First-principles data

- Te (C2/m), pressurized to 2 GPa: DFT (PBEsol) density of states within about 0.4 eV of the Fermi level 0.539 states/eV per atom